Simulation summary

- amorphous Ga-Zn mixed oxide with a molar Ga-to-Zn ratio of 2:1, O atom (bonded to 2 Ga and 1 Zn; 3.06 Å from the defect) at an O vacancy (charge +2; the missing O was bonded to 2 Ga and 1 Zn; nearest metals Zn at 2.2 Å, Ga at 2.7 Å, Ga at 3.3 Å, Ga at 3.5 Å and Zn at 3.5 Å): HSE06 on r²SCAN geometries (remark: such values missed their lab check; a learned potential made the glass) oxygen-17 quadrupolar coupling C_Q 4.84 MHz
- vacancy-compensated Sr-doped Pca2₁ Hf<sub>0.5</sub>Zr<sub>0.5</sub>O<sub>2</sub>, Sr on 3.12% of cation sites and vacancies on 1.56% of O sites, (001) layer biaxially strained by -2%, one Zr<sub>16</sub>Hf<sub>15</sub>SrO<sub>63</sub> quasirandom cell, no configurational averaging: r²SCAN+rVV10 mean bond length around Sr 2.425 Å
- bare Si(100) slab with p(2×2) dimer buckling, Pt atom (bonded to 5 C, and to Si of the surface) of intact adsorbed Pt(MeCp)Me3, areal coverage of 0.85 per square nanometer: r²SCAN ΔSCF on r²SCAN+rVV10 geometries (remark: not checked against measurements; partly dissociated, with a bond stretched by over 18%; at best metastable, as a reacted form is lower; less sure for a transition metal in a compound) core-level Pt 4f7/2 binding-energy shift (relative to Pt bonded to 8 C in gaseous Pt(MeCp)Me3) -0.92 eV, initial-state part of the Pt 4f7/2 shift (relative to Pt bonded to 8 C in gaseous Pt(MeCp)Me3) 0.93 eV, final-state (screening) part of the Pt 4f7/2 shift (relative to Pt bonded to 8 C in gaseous Pt(MeCp)Me3) -1.85 eV
- hydroxylated anatase TiO<sub>2</sub>(001) at a terminal OH coverage of 4.7 nm⁻², C atom (bonded to 3 H and Ga; one of 3 alike) of intact adsorbed GaMe3, areal coverage of 0.78 per square nanometer: r²SCAN ΔSCF on r²SCAN+rVV10 geometries (remark: not checked against measurements; the real surface's full reconstruction is left out) C 1s binding energy shift with respect to C bound to 3 H and one Ga in gaseous trimethylgallium -1.06 eV, ΔE<sub>IS</sub>(C 1s) vs. C bonded to 3 H and Ga in gaseous GaMe3 0.05 eV, C 1s core-level shift, final-state (screening) term, referenced to C bound to 3 H and Ga in gaseous Ga(CH3)3 -1.11 eV
- thermal Ni<sub>2</sub>Al<sub>3</sub> ALD on Al-terminated Ni<sub>2</sub>Al<sub>3</sub>(10-11) with NiCl<sub>2</sub>(tmeda) as the nickel precursor and Al(C<sub>2</sub>H<sub>5</sub>)<sub>3</sub> as the subsequent co-reactant, doses: 10 Pa for 2 s then 100 Pa for 10 s, with 5 s purges, tmeda: tetramethylethylenediamine: a mean-field microkinetic model on rev-vdW-DF2 (worse than guessing on published processes) (remark: this model missed its lab check; the precursor already loosens a ligand as it lands; the model has no sink for the precursor's carbon, so any that stays limits growth; saturation is unsure, as dense layers rebuild the surface; no growth of Ni2Al3, with solid C favoured; that may be false, as this functional puts deposition too far uphill; the co-reactant alone keeps depositing its own metal; not yet steady; a gap in growth may be false, as a full layer can jam in the model) net Al loading per cycle at T = 300 °C 0.00 atoms/nm², net Ni loading per cycle at T = 300 °C 0.00 atoms/nm²
- polar orthorhombic Hf<sub>0.5</sub>Zr<sub>0.5</sub>O<sub>2</sub> (space group Pca2_1) with 6.25% of the cations replaced by Sr and 12.5% by Ta, stress-free, one Hf<sub>13</sub>Zr<sub>13</sub>Ta<sub>4</sub>Sr<sub>2</sub>O<sub>64</sub> SQS, most favourable unconstrained ferroelectric reversal path identified in a cell of 32 f.u.: r²SCAN+rVV10 transition-state cell volume normalized per cation site 34.23 Å³, calculated E<sub>gap</sub> (at the transition state) 4.03 eV
- NH<sub>3</sub>* + Br* → NH<sub>2</sub>* + HBr* reaction on the tetragonal polymorph of MoSi<sub>2</sub>, (110) surface, Mo/Si-terminated: harmonic transition-state theory on RPBE//rev-vdW-DF2 log10(k<sub>f</sub>/s⁻¹) at 200 °C, per site at unit coverages -5.5, log10(k<sub>f</sub>/s⁻¹) at 300 °C, per site at unit coverages -2.5, log10(k<sub>f</sub>/s⁻¹) at 400 °C, per site at unit coverages -0.4, log10(k<sub>rev</sub>/s⁻¹) at 300 °C, per site at unit coverages 9.8
- R3m-phase InGaZnO<sub>4</sub> doped on the Zn site at Ce/(Ce + Zn) = 11.1 at.% (1.4×10²¹ Ce atoms/cm³), ordered uncharged dopants in a crystal with separate gallium and zinc layers, r2SCAN-optimized lattice of the undoped material, spin-orbit effects ignored: HSE06 on r²SCAN geometries (remark: this method missed its lab check) calculated change in E<sub>g</sub> on adding as many electrons to the undoped host in jellium -0.130 eV, increase in the optical gap ΔE<sub>g</sub>,opt (undoped host, equal electron density in jellium) 1.257 eV, optical effective mass m*<sub>opt</sub> of the dopant-free host with as many extra electrons and a uniform neutralizing background 0.443 mₑ, unscreened Drude plasma energy with the dopants replaced by jellium at the same free-electron density 2.06 eV
- silicon dangling bond with two Si neighbors and one O neighbor, near the interface between Si(001) and SiO<sub>2</sub>, 1.2 Å into the Si from interface 1, total charge 0, reaction: Si-H + HCl → Si-Cl + H2: RPBE (remark: one path at one site in one model; the reactants have a lower arrangement; not checked against measurements) initial-state energy relative to the isolated neutral passivated site and gas-phase HCl 1.39 eV
- NaTaO<sub>3</sub> with the perovskite structure, single-domain Pnma film, (110) epitaxy, isotropic in-plane strain -2%, pseudocubic b ≥ a, lattice vectors held fixed, 0 K: PBEsol (remark: the same calculation in r2SCAN+rVV10 missed its lab check; the soft mode is very sensitive to the pseudopotentials) lowest principal value of the static dielectric constant κ 63.0, second-largest principal static dielectric constant 116, static dielectric constant κ along the highest-permittivity principal axis 226
- cubic cobalt metal [Fm-3m, no. 225], substitutional germanium dopant (Ge<sub>Co</sub>): PBEsol (remark: the same calculation in RPBE missed its lab check) Ω<sub>rel</sub> 1.8 Å³, formation energy sensitivity to equibiaxial tensile strain in the (111) plane, ∂E<sub>form</sub>/∂ε -38 meV/%, dE_f/dε (uniaxial stress ∥ [100], tensile ε > 0) -7 meV/%
- Ge:Mg (Fd-3m, 3.12 at.% substitutional, N_Mg = 1.4×10²¹ cm⁻³), neutral dopants on a regular lattice, r2SCAN cell of the dopant-free crystal, SOC off, L valley used for the CBM: LAK on r²SCAN geometries (remark: not checked against measurements) CBM-referenced Gamma-valley energy of the dopant-free host 0.032 eV, change with doping in the energy of the zone-centre valley relative to the conduction band edge 0.014 eV, CBM-referenced energy of the pristine host's conduction valley at 0.81 of the Γ→X path 0.301 eV, doped-minus-undoped energy of the conduction valley at fraction 0.81 along Γ–X, each referenced to its own band edge 0.005 eV
- CH<sub>2</sub>CHCH adsorbed on Si-terminated NiSi<sub>2</sub>(111) precovered with 7.8 O per nm², lateral cell area: 1.15 nm²: RPBE//rev-vdW-DF2 (remark: the same calculation in rev-vdW-DF2 missed its lab check on clean surfaces; the surface itself rearranges; the layer rearranges into a lower form than its reference; the layer has a lower arrangement that the search missed; the search may have missed a lower arrangement of the layer; may include a further rebuilding of the surface) formation energy referenced to gas-phase CH<sub>4</sub> and H<sub>2</sub> 4.95 eV, change in adsorption energy relative to the clean surface (positive = weaker binding) 1.39 eV
- F/NH-terminated β-Si<sub>3</sub>N<sub>4</sub>(0001) (6.0 F/nm², 6.0 NH/nm²), ligand transfer F* + Hacac → acac* + HF, which hands acac to a top Si atom (originally bonded to 3 N and 1 F), A = 1.50 nm² per surface cell: transition-state theory on ωB97M-V//r²SCAN+rVV10 with a CCSD(T) cluster correction (remark: r2SCAN+rVV10 missed its lab check on barriers) log10 of the rate coefficient in s⁻¹ for crossing the activation barrier from the adsorbed state, 150 °C -12.7, log10 of the rate coefficient in s⁻¹ for crossing the activation barrier from the adsorbed state, 250 °C -7.8, log10 of the rate coefficient in s⁻¹ for crossing the activation barrier from the adsorbed state, 350 °C -4.5
- exchange reaction PtCl2(CO)2(g) + GeH4(g) → PtHCl(CO)2(g) + GeH3Cl(g): transition-state theory with Eckart tunneling on r²SCAN-D4//ωB97X-D3(BJ) (remark: not checked against measurements) log10(k<sub>∞</sub>/cm³ molecule⁻¹ s⁻¹) at 100 °C -27.6, log10(k<sub>∞</sub>/cm³ molecule⁻¹ s⁻¹) at 200 °C -24.6, log10(k<sub>∞</sub>/cm³ molecule⁻¹ s⁻¹) at 300 °C -22.6, log10(k<sub>∞</sub>/cm³ molecule⁻¹ s⁻¹) at 400 °C -21.2
- dehydrated a-SiO<sub>2</sub> (strained, exposed Si sites, 1.4 free OH nm⁻²), Si atom (bonded to 4 O) of intact adsorbed Si(OEt)4, areal coverage of 0.69 per square nanometer: r²SCAN+rVV10 (remark: one small patch, and a learned potential made the glass; the surface is metastable, as it has a lower form; at best metastable, as a reacted form is lower) shortest Si–O bond 1.60 Å, longest Si–O bond 1.71 Å, vertical distance above the highest heavy atom of the adsorbate-free surface 1.2 Å
- Ru(10-10) with 9.8 O per nm² on its terrace, etch step *RuO + *O → RuO2(g) (the Ru is an adatom, and takes O from the terrace), 0.92 nm² cell: transition-state theory on r²SCAN+rVV10 (remark: not checked against measurements; another form of the site takes a further ligand with no barrier; r2SCAN+rVV10's magnetism here may be an artefact; the products lie above the transition state) log10(k/s⁻¹) for barrier crossing at 25 °C 8.1, log10(k/s⁻¹) for barrier crossing at 250 °C 10.2, log10(k/s⁻¹) for barrier crossing at 600 °C 11.3
- hydrogen interstitial (H_i) in a-InGaZnO<sub>4</sub> quenched at a rate of 3 K/ps, E<sub>F</sub> = E<sub>CBM</sub>, μ = ½E(H<sub>2</sub>): HSE06 (relaxed in HSE06) (remark: a learned potential made the glass; the activation energy is too high, to judge by measurements) sample-to-sample standard deviation of the sum of the lowest formation energy and the long-range migration barrier, charge state +1 0.10 eV
- the reactant complex of the gas-phase protolysis ScBr2F + HF → ScBrF2 + HBr, singlet: ωB97X-D3(BJ) Sc–Br distance (bond broken in the reaction) 2.51 Å, Sc-Br Mayer bond order (bond broken by the reaction) 0.85, H–F distance (bond broken in the reaction) 0.97 Å, H-F Mayer bond order (bond broken by the reaction) 0.82, separation of the scandium and fluorine atoms between which the reaction forms a bond 2.20 Å, MBO of the Sc–F bond that forms in the reaction 0.29
- cubic ruthenium monoaluminide [Pm-3m, no. 221], substitutional calcium on the ruthenium site (Ca<sub>Ru</sub>), Δμ<sub>i</sub> ≤ 0 and vacancy E<sub>f</sub> ≥ 0 as the only bounds on the rich limits, no limits from other compounds: r2SCAN (remark: not checked against measurements) defect formation energy of dissolved Ca, Ru-rich chemical potentials, bulk Ca reference 2.41 eV, defect formation energy of dissolved Ca, Al-rich chemical potentials, bulk Ca reference 0.99 eV
- amorphous In-Ga mixed oxide with a molar In-to-Ga ratio of 1:1, O atom (neighbours In at 2.04 Å (which has 5 O), In at 2.05 Å (6 O), In at 2.16 Å (5 O)), quenched structure 6, no defects, broadening of 1 eV, energy axis shifted so the ZnO peak matches experiment: r²SCAN with a full core hole (remark: such values missed their lab check; a learned potential made the glass) E<sub>onset</sub> (O K-edge, σ = 0.25 Mb) 531.36 eV, spectral centroid E<sub>c</sub> of the oxygen K-edge absorption in the range 528 to 548 eV 538.65 eV, O K-edge XAS peak position (1st of 5 peaks) 532.9 eV, E<sub>peak</sub> (O K-edge XAS, 2nd of 5 peaks) 535.1 eV, oxygen K-edge NEXAFS peak position (3rd peak out of 5) 537.0 eV, energy position of peak 4 of 5 in the O K-edge X-ray absorption near-edge structure 540.4 eV
- O vacancy near the interface of SiO<sub>2</sub> on both polar faces of 4H-SiC, 2.6 Å into the amorphous SiO2 from interface 2, the C face, (000-1), of 4H-SiC against SiO2, total charge 0, reaction: Si-Si + H2O → Si-OH + H-Si: r²SCAN+rVV10 (remark: one path at one site in one model; the top is that of the reactants' approach, before the bond breaks; the bond breaks after this top; not checked against measurements) activation energy of the reverse reaction 2.81 eV
- MgZn3Se4 [P-43m], vanadium (V, which isn't a vacancy) on Zn's site, an ordered alloy, in the growth that favours it most, with chemical potentials relative to the elements of -0.44 eV for V and 0 eV for Zn: r²SCAN with HSE06 band edges (remark: not checked against measurements) E<sub>f</sub>(q = +2, E<sub>F</sub> = E<sub>VBM</sub>) -0.34 eV, E<sub>f</sub>(q = +1, E<sub>F</sub> = E<sub>VBM</sub>) -0.43 eV, E<sub>f</sub>(q = 0, E<sub>F</sub> = E<sub>VBM</sub>) 1.18 eV, E<sub>f</sub>(q = -1, E<sub>F</sub> = E<sub>VBM</sub>) 4.39 eV, formation energy with the Fermi level at midgap 0.89 eV
- Si<sub>2</sub>Cl<sub>6</sub>* on Ni/Si-terminated NiSi(111) precovered with 1.7 CH<sub>2</sub>CHCH<sub>2</sub>/nm², lateral cell area: 1.16 nm²: rev-vdW-DF2 Cl–Si bond length in the adsorbate 2.05 Å, length of the Si–Si bond in the adsorbed state 2.37 Å
- bare Pd(111) surface, ordered monolayer of the phosphonic acid C18H39O3P (R-PO(OH)2 → RPO3H* + ½ H2, R = octadecyl), molecules packed at 4.36 per nm², 2 to a cell: rev-vdW-DF2 (remark: not checked against measurements; r2SCAN+rVV10's magnetism here may be an artefact) bare-surface work function Φ<sub>0</sub> 5.57 eV
- monolayer In<sub>2</sub>SeTe<sub>2</sub> in the α-In<sub>2</sub>Se<sub>3</sub> structure with atomic sequence Te–In–Se–In–Te from bottom to top, in a form that is polar, but stacked as AbBaC, on its own relaxed lattice: r2SCAN (remark: not checked against measurements) relative energy with respect to the polar structure 12.65 meV per 5-atom cell
- cubic vanadium(IV) carbide [Fm-3m, no. 225], under uniaxial tension along [100], all other stress components relaxed: RPBE (remark: past the first instability in r2SCAN) true stress σ at a tensile strain of 5% 21.0 GPa, true stress σ at a tensile strain of 7.5% 27.4 GPa, true stress σ at a tensile strain of 10% 31.6 GPa, true stress σ at a tensile strain of 12.5% 34.0 GPa, true stress σ at a tensile strain of 15% 35.1 GPa, true stress σ at a tensile strain of 17.5% 35.2 GPa
- amorphous phase of In-Ga-Zn-O with 2:3:1 cation stoichiometry, Zn atom (bonded to 4 O; 2.79 Å from the defect) at an O vacancy holding one H (charge -1; as H on metal; the missing O was bonded to 1 In and 2 Ga; nearest metals In at 1.8 Å, Ga at 1.8 Å, Ga at 2.4 Å, Zn at 2.8 Å and In at 2.9 Å): LAK on r²SCAN geometries (remark: such values missed their lab check; a learned potential made the glass; metals trap two of the electrons, and in HSE06 such forms are almost never as stable as charge +1) ⁶⁷Zn quadrupole coupling constant (C_Q) 21.7 MHz
- W(110) slab, initially bare, with Br surface coverage of 1.2 atoms per square nanometre, A = 0.85 nm² per surface cell: RPBE//r²SCAN+rVV10 (remark: r2SCAN+rVV10 missed its lab check on level shifts) electronic work function 4.40 eV, work function shift with respect to the unmodified surface -0.25 eV
- cubic molybdenum [Im-3m, no. 229], Cu_Mo-N_i pair, 108-site supercell, pair separation 3.52 Å, 2 common host neighbors, N coordinated by 6 Mo: r2SCAN excess relaxation volume of the pair over the two separated defects combined 0.1 Å³, maximum host-atom displacement 0.38 Å, q<sub>Bader</sub>(Cu) -0.38 e, minimum Cu-Mo distance 2.72 Å, off-centre shift of copper relative to its lattice site 0.04 Å, q<sub>Bader</sub>(N) -1.52 e
- ZrSSe(Se-Zr-S)/ZrS<sub>2</sub> on sliding AbC AcB → AbC BaC, ZrSSe on top and its atoms listed from the bottom, stacking listed bottom to top, anions in uppercase, layers strained to a common in-plane lattice constant: r²SCAN+rVV10 (remark: not checked against measurements) a-axis lattice constant 3.704 Å, in-plane strain ε<sub>xx</sub> = ε<sub>yy</sub> of the ZrS<sub>2</sub> layer 0.74 %, biaxial mismatch strain in the ZrSSe (Se-Zr-S from the bottom) layer -0.78 %, magnitude of the electrostatic potential step across a lone ZrSSe layer on this lattice 0.057 V, change in electrostatic potential difference across the slab (vacuum above minus vacuum below) -96.4 mV, switchable 2D polarisation (half the magnitude of the change in vertical dipole per unit area) 0.427 pC/m
- W-substituted R3m InGaZnO<sub>4</sub> (Ga-site fraction 6.25%, dopant density 7.7×10²⁰ cm⁻³), Ga and Zn on distinct layers, neutral supercell dopants, host r2SCAN lattice constants, 3m site symmetry, SOC neglected: r2SCAN (remark: the same calculation in HSE06 missed its lab check; another form is close in energy, and other methods may prefer it) m*<sub>opt</sub> ∥ c (undoped host, rigid bands, same n) 0.395 mₑ, conductivity effective mass perpendicular to c (pristine host, rigid-band model, same electron density) 0.389 mₑ